First-principles data

Crystal  Symmetry  Case  Method  Remark  Result
VMo3Ga2C2  P3m1  neutral Ga-on-V antisite, 32-atom cell  HSEsol  -  DOS within ~0.4 eV of E_F 0.418 states/eV per atom
PtPdV6Si3Ge  Pm  -  hybrid DFT (HSE06)  doubtful: it includes the strain energy of another functional's geometry  mixing enthalpy with respect to Pm PtPdV6Si4 and Pm PtPdV6Ge4 3.227 meV atom⁻¹